{"formula": "AgCuIn4 (100) surface", "sg": "I422", "case": "film thickness 10.3 Å", "xc": "PBE+D3(BJ)", "work function Φ [eV]": 3.8}
{"formula": "ZrSnSe4", "sg": "C2/m", "case": "2D sheet, 4-layer", "xc": "r2SCAN+rVV10", "work function Φ [eV]": 6.1}
{"formula": "Ta5As4 (110) surface", "sg": "I4/m", "case": "film thickness 13.8 Å", "xc": "DFT-PBEsol", "work function Φ [eV]": 4.1}
{"formula": "CoRhAl4", "sg": "R-3m", "case": "(11-20) surface, 8.1 Å film", "xc": "DFT-PBE", "work function Φ [eV]": 4.5}